formula, symmetry, case, theory, remark, result
Ti₃SiO₈, "Cm, no. 8", -, PBEsol+DMFT, -, largest lasting moment of a d shell in the paramagnet 0.037 μB; largest instantaneous moment of a d shell 1.190 μB
V₂Si₂O₇, "Fd3̄m, no. 227", -, PBEsol+DMFT, -, largest lasting moment of a d shell in the paramagnet 1.981 μB; largest instantaneous moment of a d shell 2.158 μB
T′-La2CuO4, I4/mmm, "Sc substituting for Cu, 1 in 5", PBEsol+DMFT, -, largest lasting moment of a d shell in the paramagnet 0.097 μB; largest instantaneous moment of a d shell 0.620 μB
Y₆FeSb₂, "P6̄2m, no. 189", "substitutional Sn impurity at the Sb site, 16.7% Sn doping", PBEsol+DMFT, -, largest lasting moment of a d shell in the paramagnet 0.444 μB; largest instantaneous moment of a d shell 1.919 μB
Cd₂MnSbO₆, "C2/m, no. 12", "substitutional Hg impurity at the Cd site, 1 of 8 replaced", PBEsol+DMFT, not the ground state, largest lasting moment of a d shell in the paramagnet 3.905 μB; largest instantaneous moment of a d shell 3.982 μB
Ba₃Ni₂O₆, "I4/mmm, no. 139", -, PBEsol+DMFT, -, largest lasting moment of a d shell in the paramagnet 0.914 μB; largest instantaneous moment of a d shell 1.470 μB; mass enhancement of the quasiparticles 2.711
SrMnSb₂, "P4/nmm, no. 129", "substitutional Sn impurity at the Sb site (8-fold site), 1 of 16 replaced", PBEsol+DMFT, not the ground state, largest lasting moment of a d shell in the paramagnet 3.949 μB; largest instantaneous moment of a d shell 4.028 μB
YMnNi₄, "F4̄3m, no. 216", "substitutional Ca impurity at the Y site, 1 of 4 replaced", PBEsol+DMFT, -, largest lasting moment of a d shell in the paramagnet 3.866 μB; largest instantaneous moment of a d shell 3.956 μB
Lu6RuO12, R-3, -, PBEsol+DMFT, -, largest lasting moment of a d shell in the paramagnet 1.736 μB; largest instantaneous moment of a d shell 2.273 μB
pyrochlore Y₂Mo₂O₇, -, -, PBEsol+DMFT, -, largest lasting moment of a d shell in the paramagnet 1.671 μB; largest instantaneous moment of a d shell 2.147 μB
PtPd₆Ag₂, "C2/m, no. 12", -, PBEsol+DMFT, -, largest lasting moment of a d shell in the paramagnet 0.088 μB; largest instantaneous moment of a d shell 0.726 μB; mass enhancement of the quasiparticles 1.109
BaVS₂O₈, "R3̄, no. 148", "substitutional Cr impurity at the vanadium site, 1 of 4 replaced", PBEsol+DMFT, -, largest lasting moment of a d shell in the paramagnet 3.908 μB; largest instantaneous moment of a d shell 3.944 μB